* ordered CoGa0.8Al0.2 (P4/mmm, #123), -0.75% uniaxial deformation along [110]: LDA calculated band-gap energy 0.00 eV
* Hf4Pt2In5 (P2/m, #10), biaxially strained by -2.25% in the (001) plane: r2SCAN longest center-to-vertex distance in the In coordination polyhedron 3.489 Å, lattice strain perpendicular to the (001) planes 2.103 %
* Ge2Sb2Se5 (P-3m1, #164), P-3m1 ordering, 14% unlike pairs: rev-vdW-DF2 density of states N(E) averaged over approximately EF ± 0.4 eV 0.209 states/eV per atom, ΔE relative to the P-3m1 ordered structure (29% unlike pairs) 22.89 meV per atom
* Heusler FeCo2Ge (Fm-3m, #225), biaxially strained by -3% in the (110) plane: SOGGA cell volume per atom 10.8 Å3/atom
* SrPb2SnTe4 (P4/mmm, #123), +2.25% shear, axes [110] and [001]: HLE17 calculated direct band gap 1.372 eV
* BaMn2PSb (I4mm, #107), NSP calculation: PBEsol lattice parameter along the a axis 3.742 Å, unit-cell parameter c 14.28 Å, density 6.645 g/cm³, average nearest-neighbor distance 2.490 Å
* Mg2Ge3 (C2/m, #12): optB86b-vdW cell volume per atom 19.6 Å3/atom
* tantalum trialuminide (Fm-3m, #225): HISS density of states N(E) averaged over approximately EF ± 0.2 eV 0.783 states/eV per atom, Fermi velocity averaged over the Fermi surface 4.568 10⁵ m/s
* TlCu7O4 (C2/m, #12): rSCAN hole eff. mass (directional harmonic avg.) 0.507 m₀
* MgCd3Se4 (R3m): mBJ hole eff. mass (directional harmonic avg.) 0.483 m₀
* germanium tetrafluoride (C2/c, #15), biaxially strained by +2% in the (010) plane: DD-r²SCANH calculated band-gap energy 13.22 eV
* alpha-nitrogen (N), under 0.5 GPa pressure: HSE06+D3 (remark: doubtful: the pseudopotential, basis or grid may have caused an error) cell volume per atom 19.6 Å3/atom